DFT (r2SCAN) gives the 36 In atoms in amorphous In-Ga-Zn oxide (In:Ga:Zn = 3:2:1) (defect-free, quenched sample 4) (remark: such values missed their lab check, which had only other elements; a learned potential made the glass) a mean abs(C_Q) of In-115 over all sites of 210 MHz, a ⟨abs(C_Q)⟩ of ¹¹⁵In over the 14 sites with 5 In–O bonds each of 198 MHz and a ⟨abs(C_Q)⟩ of ¹¹⁵In over the 20 sites with 6 In–O bonds each of 209 MHz.